Calculated properties

Ba4O19Re6 (I23) by DFT-r2SCAN => r2SCAN full-QHA average linear CTE at room temperature 5.3 10⁻⁶/K, proportion of the positive part of the thermal expansion coefficient α at room temperature cancelled by phonons with Grüneisen parameter γ < 0, from the r2SCAN functional 1 %, r2SCAN estimate of the isochoric thermal pressure slope dP_th/dT at high T 2.67 MPa/K
AlIr4Ta3 (P4/mmm) by DFT-r2SCAN => r2SCAN full-QHA average linear CTE at room temperature 7.7 10⁻⁶/K, proportion of the positive part of the thermal expansion coefficient α at room temperature cancelled by phonons with Grüneisen parameter γ < 0, from the r2SCAN functional 0.00 %, thermally induced film stress on silicon per unit temperature difference (from the r2SCAN expansion coefficient) 2.29 MPa/K
LaO6SbSi (P312) by DFT-r2SCAN => r2SCAN full-QHA average linear CTE at room temperature 3.8 10⁻⁶/K, proportion of the positive part of the thermal expansion coefficient α at room temperature cancelled by phonons with Grüneisen parameter γ < 0, from the r2SCAN functional 12 %, r2SCAN lattice thermal conductivity to linear CTE ratio κL/α at room temperature 2.32 MW/m
NiTe2Ti (P-3m1) by DFT-r2SCAN => r2SCAN full-QHA average linear CTE at room temperature 19.8 10⁻⁶/K, proportion of the positive part of the thermal expansion coefficient α at room temperature cancelled by phonons with Grüneisen parameter γ < 0, from the r2SCAN functional 0.00 %, absolute difference between the r2SCAN mean linear thermal expansion coefficient at room temperature and 21 × 10⁻⁶/K 2.4 10⁻⁶/K
AsCoMn (F-43m) by DFT-r2SCAN => r2SCAN full-QHA average linear CTE at room temperature 13.4 10⁻⁶/K, proportion of the positive part of the thermal expansion coefficient α at room temperature cancelled by phonons with Grüneisen parameter γ < 0, from the r2SCAN functional 0.00 %, r2SCAN estimate of the isochoric thermal pressure slope dP_th/dT at high T 4.68 MPa/K
Mg4CdS5 (I4/m) by DFT-r2SCAN => r2SCAN full-QHA average linear CTE at room temperature 17.3 10⁻⁶/K, proportion of the positive part of the thermal expansion coefficient α at room temperature cancelled by phonons with Grüneisen parameter γ < 0, from the r2SCAN functional 0.00 %, absolute difference between the r2SCAN mean linear thermal expansion coefficient at room temperature and 17 × 10⁻⁶/K 1.1 10⁻⁶/K
Al3Hf2TaTi (P6mm) by DFT-r2SCAN => r2SCAN full-QHA average linear CTE at room temperature 7.7 10⁻⁶/K, proportion of the positive part of the thermal expansion coefficient α at room temperature cancelled by phonons with Grüneisen parameter γ < 0, from the r2SCAN functional 0.00 %
B2CaO4 (Pbcn) by DFT-r2SCAN => r2SCAN full-QHA average linear CTE at room temperature 10.5 10⁻⁶/K, proportion of the positive part of the thermal expansion coefficient α at room temperature cancelled by phonons with Grüneisen parameter γ < 0, from the r2SCAN functional 1 %, absolute difference between the r2SCAN mean linear thermal expansion coefficient at room temperature and 17 × 10⁻⁶/K 7.0 10⁻⁶/K
Cu3Hf (Pmmn) by DFT-r2SCAN => r2SCAN full-QHA average linear CTE at room temperature 13.1 10⁻⁶/K, proportion of the positive part of the thermal expansion coefficient α at room temperature cancelled by phonons with Grüneisen parameter γ < 0, from the r2SCAN functional 0.00 %, thermally induced film stress on silicon per unit temperature difference (from the r2SCAN expansion coefficient) 1.85 MPa/K
Mg4N12P6Te (I-43m) by DFT-r2SCAN => r2SCAN full-QHA average linear CTE at room temperature 2.6 10⁻⁶/K, proportion of the positive part of the thermal expansion coefficient α at room temperature cancelled by phonons with Grüneisen parameter γ < 0, from the r2SCAN functional 12 %
delafossite CuAlO2 (R-3m) by DFT-r2SCAN => r2SCAN full-QHA average linear CTE at room temperature 6.6 10⁻⁶/K, proportion of the positive part of the thermal expansion coefficient α at room temperature cancelled by phonons with Grüneisen parameter γ < 0, from the r2SCAN functional 0.00 %, r2SCAN lattice thermal conductivity to linear CTE ratio κL/α at room temperature 9.55 MW/m [expt.: linear thermal expansion coefficient 11 10⁻⁶/K (delafossite, along a)]
B2MgO6Ti (R-3) by DFT-r2SCAN => r2SCAN full-QHA average linear CTE at room temperature 7.7 10⁻⁶/K, proportion of the positive part of the thermal expansion coefficient α at room temperature cancelled by phonons with Grüneisen parameter γ < 0, from the r2SCAN functional 0.00 %, r2SCAN lattice thermal conductivity to linear CTE ratio κL/α at room temperature 1.72 MW/m